We ran r2SCAN on HSE06 geometries on palladium replacing gallium (Pd_{Ga}) in hexagonal GaN (charge 0, spin 3/2, about C3v symmetry) and found that its combined contribution of all gallium atoms to the net spin magnetisation is 0.07 electrons, its combined contribution of all nitrogen atoms to the net spin magnetisation is 1.55 electrons and its combined contribution of all palladium atoms to the net spin magnetisation is 1.38 electrons.
We ran r2SCAN on HSE06 geometries on In on Ga's site next to Mg on Ga's site in beta-Ga2O3 (space group C2/m) (charge 0, spin 1/2, on the Ga site with 6 O at a mean 2.00 Å and the Ga site with 6 O at a mean 2.00 Å, about C1 symmetry) and found that its combined contribution of all gallium atoms to the net spin magnetisation is -0.02 electrons, its combined contribution of all indium atoms to the net spin magnetisation is 0.00 electrons, its combined contribution of all magnesium atoms to the net spin magnetisation is -0.01 electrons and its combined contribution of all oxygen atoms to the net spin magnetisation is 1.02 electrons.